Computed values

r²SCAN predicts that TaV (Pm-3m, No. 221) (remark: doubtful: it includes the strain energy of another functional's geometry) has an energy of mixing from V and Ta in the Im-3m structure of 22.86 meV/atom.